According to r2SCAN meta-GGA, Hf$_{6}$NiAs$_{2}$ in P$\bar{6}$2m, hexagonal has an E$_{f}$ of -0.74 eV/atom.
At the r2SCAN meta-GGA level, ordered Ti$_{3}$In$_{0.5}$Ga$_{0.5}$ in P$\bar{6}$m2, hexagonal shows a CIELAB lightness L* of 78, an a* (CIELAB colour) of 3, a b* of 2 and a chroma (C*$_{ab}$) of 3.